[DFT (r2SCAN)] tetragonal (P42/nmc) HfO2 with Gd on 6.25% of the cation sites, Si on 3.12% of the cation sites and compensating vacancies on 1.56% of the O sites, stress-free, one quasi-random Hf29Gd2SiO63 cell (remark: not checked against measurements; the tetragonal cell is distorted, and is tetragonal only on average; the cell is held, and may deform if free): mean electronic dielectric constant = 4.62
[DFT (r2SCAN)] tetragonal P42/nmc HfO₂ with Sc substituting 6.25% of the cation sites and charge-compensating vacancies on 1.56% of the O sites, clamped to the polar phase's (111) plane at -3% biaxial strain, in its own lowest orientation, one quasi-random Hf30Sc2O63 cell (remark: not checked against measurements; the tetragonal cell is distorted, and is tetragonal only on average): mean electronic dielectric constant = 4.56
[r²SCAN+rVV10] Tm-substituted m-phase HfO₂ (P21/c) with a Tm cation fraction of 12.5% and a compensating O-vacancy fraction of 3.12%, stress-free, one quasi-random Hf28Tm4O62 cell (remark: not checked against measurements): mean electronic dielectric constant = 4.46
[DFT (r2SCAN)] tetragonal P42/nmc ZrO₂ with Gd substituting 12.5% of the cation sites and charge-compensating vacancies on 3.12% of the O sites, clamped to the polar phase's (001) plane at 0% biaxial strain, in its own lowest orientation, one quasi-random Zr28Gd4O62 cell (remark: not checked against measurements; the tetragonal cell is distorted, and is tetragonal only on average): mean electronic dielectric constant = 4.87
[DFT (LDA)] HfO₂:(Nb,N) in the polar Pca2₁ phase, 3.12% cation-site Nb and 1.56% anion-site N, stress-free, one quasi-random Hf31NbO63N cell (remark: not checked against measurements): mean electronic dielectric constant = 5.28
[DFT (r2SCAN)] polar orthorhombic (Pca21) HfO2 with Y on 12.5% of the cation sites and compensating vacancies on 3.12% of the O sites, with the dopants filling adjacent cation planes in turn, normal to the polar phase's c axis, stress-free, Hf28Y4O62 cell (remark: not checked against measurements; a more distorted form of the stress-free polar phase is lower): mean electronic dielectric constant = 4.58
[DFT (LDA)] tetragonal P42/nmc Hf₀.₅Zr₀.₅O₂ with Ge substituting 6.25% of the cations, clamped to the polar phase's (111) plane at +1% biaxial strain, in its own lowest orientation, one quasi-random Hf15Zr15Ge2O64 cell (remark: not checked against measurements): mean electronic dielectric constant = 5.30
[DFT (LDA)] polar orthorhombic (Pca21) HfO2 with La on 3.12% of the cation sites, Sc on 3.12% of the cation sites and compensating vacancies on 1.56% of the O sites, stress-free, one quasi-random Hf30LaScO63 cell (remark: not checked against measurements): mean electronic dielectric constant = 5.15